DFT results

formula  symmetry  case  functional  remark  top zone-centre optical mode [cm^-1]
cubic titanium zinc carbide (Ti3ZnC)  No. 221  -  DFT-PBEsol  without LO-TO splitting  727
tetragonal lithium sodium aluminum sulfide (LiNaAl2S4)  No. 82  -  DFT-PBEsol  without LO-TO splitting  441
monoclinic Li2Tl2STe3  No. 5  biaxially strained by +1% in the (001) plane, cell otherwise fixed  DFT-r2SCAN  without LO-TO splitting  354
rhombohedral Zr3S3Se2Te  No. 146  -  HSE06+D3(BJ)  without LO-TO splitting  321
tetragonal barium magnesium telluride (Ba4MgTe5)  No. 139  -  DFT-PBEsol  without LO-TO splitting  187
trigonal SnGeSi  No. 156  biaxially strained by +2% in the (0001) plane, cell otherwise fixed  DFT-HSE06  without LO-TO splitting  451
AgNiZn2  P4/mmm  -  SOGGA  without LO-TO splitting  230
trigonal vanadium molybdenum nitride (VMo3N4)  No. 164  -  DFT-PBEsol  without LO-TO splitting  624
tetragonal BeZnGe2As4  No. 82  -  DFT-HSE06  without LO-TO splitting  516
BaPb2MgO  P4/mmm  -  WC  without LO-TO splitting  346
monoclinic AsTe2  No. 12  -  vdW-DF3-opt1  without LO-TO splitting  190
orthorhombic TaNb5As2P4  No. 44  -2% (001) biaxial strain  DFT-PBEsol  without LO-TO splitting  398
tetragonal cadmium mercury zinc telluride (CdHgZn2Te4)  No. 82  -  DFT-PBEsol  without LO-TO splitting  182
tetragonal Ti4PdHg intermetallic  No. 123  -  SevenNet-l3i5 (machine-learned potential)  without LO-TO splitting  282
rhombohedral InGa2BAs4  No. 160  biaxially strained by -2.4% in the (0001) plane, cell otherwise fixed  DFT-PBEsol  without LO-TO splitting  629
LiBiS2  R-3m  +1.5% biaxial strain in the (0001) plane, other dimensions held  DFT-PBEsol  without LO-TO splitting  258